First-principles data

According to GGA-PBEsol, ordered Sn0.625Si0.375 (space group No. 215) has a maximum phonon frequency at Γ (simulation cell) of 326.9 cm^-1 and a ΔH_mix from the Fd-3m end members Si and Sn of 141.9 meV per atom.
According to r²SCAN, Mg2Zn4S3Te3 (space group No. 8) (remark: doubtful) has a static dielectric constant κ of 9.
According to LDA, a 2D form of orthorhombic TlI (1 layer thick) has an E_vac − E_CBM of 2.7 eV. Experiment gives TlI (Cmcm) an electron affinity of 3 eV.
According to GGA-PBEsol, a (100) film of TiNbO4 (about 10 Å thick ({110} on the underlying tetragonal axes), with Se for the outermost O) has an average nearest-neighbor distance of 2.021 Å, a height difference Δz between the highest and lowest atoms of 10.88 Å and a substituent–host nearest-neighbor distance in the film of 2.510 Å.
At the r²SCAN level, SnSi2GeO8 (space group No. 5) (remark: doubtful: it includes the strain energy of another functional's geometry) shows a formation energy from the elements of -2.3 eV per atom.
According to r²SCAN, the (100) facet of PtPb4 (space group No. 125) (6.7 Å thick layer) has a D(E) averaged from about 0.2 eV below to about 0.2 eV above E_F of 0.304 states/eV per atom.
At the PET-OMat-S (machine-learned potential) level, Ga at the Al position (site 2 of 5) in ordered W0.5Mo0.5Al5 (space group No. 149) (1 in every 30 substituted) shows a substitution energy E_sub of 0.5 eV.
According to LDA, the (110) surface of HfTiGe2Si2 (space group F222) (4.3 Å film) (remark: doubtful) has a D(E) averaged from about 0.2 eV below to about 0.2 eV above E_F of 0.411 states/eV per atom.